At the LAK on r²SCAN geometries level, an O atom (neighbours Ga at 1.88 Å (which has 4 O), Zn at 2.02 Å (3 O), Zn at 2.06 Å (5 O), In at 2.34 Å (3 O); 2.62 Å from the defect) at an O vacancy (charge 0; the missing O was bonded to 1 In, 1 Ga and 1 Zn; nearest metals In at 1.6 Å, Ga at 1.6 Å, Zn at 2.7 Å, Zn at 3.1 Å and Ga at 3.4 Å) in a-InGaZnO₄ (remark: such values missed their lab check; a learned potential made the glass) shows a quadrupole coupling C_Q of ¹⁷O of -2.00 MHz and a field-gradient asymmetry η of 0.55.